When an oxygen interstitial in α-GaN (charge -1, spin 1/2, about Cs symmetry, nucleus: Ga with 4 N at 1.94 to 2.01 Å and 1 O at 2.11 Å, 1.94 Å from the atom with the most spin, mean of 2 alike) is calculated with DD-PBE0 on HSE06 geometries (remark: this charge is never the stable one; the isotropic part lacks core polarization), the isotropic hyperfine parameter a(⁶⁹Ga) is -52.3 MHz and the dipolar hyperfine coupling T(⁶⁹Ga) (A∥ = A_iso + 2T) is 2.40 MHz.
We ran PBEsol on HSE06 geometries on a complex of an oxygen self-interstitial and an aluminum-for-gallium substitution in monoclinic Ga2O3 (charge -1, spin 1/2, on the Ga site with 6 O at a mean 2.00 Å, about C1 symmetry, nucleus: Ga with 5 O at 1.87 to 2.00 Å, 2.0 Å from the atom with the most spin) (remark: this charge is never the stable one; the isotropic part lacks core polarization) and found that its isotropic hyperfine parameter a(⁶⁹Ga) is -64.6 MHz and its dipolar hyperfine coupling T(⁶⁹Ga) (A∥ = A_iso + 2T) is -0.77 MHz.